rev-vdW-DF2 predicts that (1,5-cyclooctadiene)(ethylcyclopentadienyl)iridium adsorbed on Ir(111), with a quarter layer of O in fcc hollows (2×2) (coverage 0.98 per nm², intact) has a shortest bond length between an C atom of the adsorbate and an Ir atom of the surface of 2.15 angstrom.